| Formula | Method | Remark | Static dielectric constant κ (at 0 K) |
|---|---|---|---|
| orthorhombic perovskite RbNbO₃ | r2SCAN+rVV10 with PBEsol's Born charges and ε∞ | this method missed its lab check; the perovskite cell is probably only metastable; a very soft mode makes the permittivity uncertain along one axis; the soft mode is very sensitive to the pseudopotentials; the cell is polar, so this may be a frozen ferroelectric's response; one mode may be slightly unstable | 411 |